r²SCAN predicts that the Ru<sub>2</sub>ThB<sub>2</sub>(001) surface (Fddd) (10.0 Å thin film) has an electronic density of states near the Fermi level (within about 0.2 eV) of 0.337 states/eV per atom.
GGA-PBEsol gives Ni at the Pd position (site 2 of 3) in Pd<sub>4</sub>Y<sub>3</sub> (R-3) (1 in every 16 substituted) an electronic density of states near the Fermi level (within about 0.4 eV) of 0.518 states/eV per atom.
In experiments on OsSi (P213), the formation enthalpy is -65.2 kJ/mol (298 K). TPSS predicts that FeSi-type OsSi (P213) (remark: doubtful: it includes the strain energy of another functional's geometry) has a formation energy of -0.39 eV atom⁻¹.
When In2O3 (Ia-3) is measured, the ionisation energy is 8.15 eV. PBE+D3(BJ) gives the (0001) surface of corundum-type In2O3 (R-3c) (9.8 Å film) an ionisation energy of 6.53 eV.
r²SCAN predicts that a neutral He interstitial in Ir<sub>7</sub>Sc<sub>4</sub>Si<sub>6</sub> (Im-3m) (34-atom supercell) has an electronic density of states near the Fermi level (within about 0.4 eV) of 0.372 states/eV per atom.
GGA-PBE predicts that ordered Mg<sub>2</sub>Sn<sub>0.5</sub>Si<sub>0.5</sub>O<sub>4</sub> (F-43m) (remark: doubtful: it includes the strain energy of another functional's geometry) has a formation energy of -2.48 eV atom⁻¹.
GGA-PBE gives the NiIr<sub>2</sub>(0001) surface (P-3m1) (6.4 Å thin film) a calculated bandgap of 0.00 eV.
r²SCAN predicts that a neutral Al vacancy (site 2 of 3) in ordered In<sub>0.5</sub>Al<sub>1.5</sub>O<sub>3</sub> (R3) (40-atom supercell) has a net spin magnetic moment per cell of 3 μB and a largest on-site spin moment of 0.526 μB.
GGA-PBE gives the L12 Zn<sub>3</sub>Nb(111) surface (6.8 Å thin film) a γ<sub>surf</sub> of 1.86 J/m².
r²SCAN gives the (11-20) face of yttrium monoaluminate (YAlO<sub>3</sub>) (R-3c) (5.3 Å thin film) an ionisation energy of 6.56 eV.
GGA-PBE predicts that the (100) surface of TiCuAl4 (P4/nmm) (6.1 Å film) has an electronic density of states near the Fermi level (within about 0.2 eV) of 0.799 states/eV per atom.
GGA-PBE gives Al substituting for Si (next to 4 Ge) in SiGe (Amm2) (under -1.2% of biaxial strain in the (100) plane ({110} on the underlying cubic axes), 6.25% Al) a lattice constant a of 4.008 Å, a unit-cell parameter b of 7.839 Å, a c of 11.08 Å, an average distance from the dopant site to its 4 nearest neighbors of 2.451 Å and a volumetric strain based on volume per atom of 0.293 %.